[TASK] In dangling bond (backed by two As and one O) with Si in place of the In near the interface of HfO2 on In-terminated InAs(001), 0.2 Å deep in InAs, from interface 1 at its cation-terminated top (001) face bordering HfO2 (remark: one site in one model; one charge is only metastable; a nearby site is lower; a lower state of another sort isn't counted; its depth differs with its charge; the same calculation in HSE06 missed its lab check): transition level above valence band of InAs (+2/+1) = -0.71 eV